| Compound | Symmetry | System | Functional | Remark | Result |
|---|---|---|---|---|---|
| Nb4Pt | C2/m | - | DFT (PBEsol) | - | ΔH_f -0.24 eV/atom |
| MnCoFe₆Ni₁₆ | Cmmm, orthorhombic | - | PET-OMat-S (machine-learned potential) | - | v_t (polycrystal) 3.199 km/s; θ_D from the mean sound velocity 475.9 K |
| CdHg₂STe₂ | Imm2, orthorhombic | - | r2SCAN meta-GGA | - | V/N 32.0 Å3/atom |
| TiNi₂Si₆ | P3̄m1, trigonal | neutral Vac_Ni, pure-element reservoirs, 36-atom supercell | HSE06 hybrid DFT | doubtful: it includes the strain energy of another functional's geometry | energy of formation 2.44 eV |